First-principles data

- Ta6Ni5B4 in Immm: DFT-PBE maximum local magnetic moment 0.24 Bohr magnetons, μ0M 0.03 T, magnitude of the spin polarisation of the Fermi-level density of states 2 %, E(lowest non-FM order) − E(FM) 0.0 meV per magnetic atom
- KLaTe2 in R-3m: HSEsol calculated direct band gap 2.74 eV, calculated density 4.74 g/cm^3, signed distance to the hull of all other phases (positive above) -70 meV per atom
- KVBr3 in Imma: r²SCAN+U+rVV10 calculated density 3.89 g/cm^3, signed distance to the hull of all other phases (positive above) 55 meV per atom
- CaHg2 in P6/mmm: DFT-r2SCAN calculated density 9.69 g/cm^3, signed distance to the hull of all other phases (positive above) -37 meV per atom, crystal binding energy relative to isolated atoms 1.53 eV per atom, density of states at the Fermi level 0.42 per eV per atom
- ZnMnCrO4 in P43: DFT-r2SCAN maximum altermagnetic splitting ΔE_max 0.18 eV, average altermagnetic (AM) splitting of opposite-spin bands 0.036 eV, energy gain of the most stable altermagnetic configuration over the lowest non-altermagnetic one 3.4 meV per magnetic atom
- KCoP in P4/nmm: r²SCAN+rVV10 calculated density 2.97 g/cm^3, signed distance to the hull of all other phases (positive above) -4 meV per atom, crystal binding energy relative to isolated atoms 3.64 eV per atom, density of states at the Fermi level 0.51 per eV per atom
- CsRh2P2 in I4/mmm: DFT-r2SCAN heat of formation -0.87 eV per atom
- CdZnSiTe4 in I-4: HSEsol calculated band-gap energy 2.25 eV